Calculated properties

With PBEsol, we obtain for a neutral In-on-Te antisite (In$_{\mathrm{Te}}$) (next to 3 Ga) in a sheet of InGaTe$_2$ (36-atom simulation cell) a height between the outermost atoms of 5.360 Å, a mean outward shift of the defect site's first shell of neighbours of 0.141 Å and a largest shift of a host atom of 0.192 Å.
With PBEsol, we obtain for the (010) surface of LaTaO4 in Cmc21 (14.7 Å film) a mean distance to the nearest neighbour of 2.020 Å, a distance between the film's outermost nuclei of 12.98 Å and a shortest distance between two atoms of 1.874 Å.
With PBE, we obtain for Ni$_4$SiGeO$_8$ in F$\bar{4}$3m (remark: doubtful) a largest spin moment on one atom of 1.594 μB.
With r2SCAN, we obtain for a Se atom occupying a Te lattice site (Se$_{\mathrm{Te}}$) in sphalerite zinc telluride (substitution level 1/16) (remark: doubtful: it includes the strain energy of another functional's geometry) a substitution energy of -0.42 eV.
Calculations on a Nb atom occupying a Sn lattice site (Nb$_{\mathrm{Sn}}$) (3-fold site) in Sn$_2$CGe in R3m (substitution level 1/14) with PBE yield a density of states within about 0.4 eV of the Fermi level of 0.326 states/eV per atom.
With PBE+D3(BJ), we obtain for the (11$\bar{2}$0) surface of copper indium disulfide (CuInS$_2$) in P3m1 (3.9-Å-thick slab) an ionization potential of 5.18 eV. In experiments on CuInS2 (I-42d), the ionisation energy is 5.05 eV.
Calculations on cubic strontium titanium oxide in Pm$\bar{3}$m with MS2 yield a calculated widest gap near the Fermi level of 2.242 eV and a calculated gap between filled and empty levels of 2.242 eV. When SrTiO3 (Pm-3m) is measured, the band gap is 3.25 eV (cubic perovskite).
Calculations on a neutral missing Al atom (V$_{\mathrm{Al}}$) (site 3 of 5) in WMoAl$_{10}$ in P312 (36-atom cell, chemical potentials of the pure elements) with PBE yield a defect formation energy of 1.89 eV.
Calculations on K2NiF4-type dibarium stannate with RPBE yield a calculated band gap of 3.10 eV.
With PBE, we obtain for ditantalum silicide (Ta$_2$Si) in I4/mcm a volume of 16.2 Å³ per atom.
With PBE, we obtain for a Na atom occupying a Hf lattice site (Na$_{\mathrm{Hf}}$) in C15 HfW$_2$ in Fd$\bar{3}$m (substitution level 1/8) (remark: doubtful: it includes the strain energy of another functional's geometry) a substitution energy of 4.62 eV.
Calculations on CdMnS$_2$ in Pmn2$_1$ with PBE yield a volume of 24.0 Å³ per atom.
With revTPSS, we obtain for the (010) surface of hafnium(IV) silicate (HfSiO$_4$) in Cmmm (13.0-Å-thick slab) (remark: doubtful: it includes the strain energy of another functional's geometry) a surface energy of 1.27 J/m².
Calculations on a neutral Al-on-Ga antisite (Al$_{\mathrm{Ga}}$) (site 3 of 3) in Ga$_3$AlN$_4$ in P3m1 (32-atom cell, chemical potentials of the pure elements) with LDA yield a defect formation energy of -1.84 eV.
Calculations on the (11-20) surface of K2ClBr in R-3m (6.9 Å film) with PBE yield a mean distance to the nearest neighbour of 3.179 Å, a distance between the film's outermost nuclei of 4.763 Å and a shortest distance between two atoms of 3.139 Å.
With PBE, we obtain for the (110) surface of Heusler Co2MnSi in Fm-3m (3.9 Å film) a work function of 4.62 eV.